Calculated properties

Q: What does r2SCAN+SOC give for the (100) facet of TiTa2Nb2 (C2/m) (20.0 Å thick film)?
A: The density of states within about 0.2 eV of the Fermi energy is 1.349 states/eV per atom.

Task: estimate the HSE12 result for a two-dimensional crystal of Pb2CdI6 (P-31m) (thickness of 2 layers).
Answer: calculated bandgap energy 3.58 eV

Task: estimate the rev-vdW-DF2 result for OsHBr2Cl4 (C2/m).
Answer: magnetization M 0.37 μB per atom

Q: What does HSE give for the (11-20) surface of KPF6 (R-3) (3.7 Å film)?
A: The E_vac − E_VBM is 10.62 eV.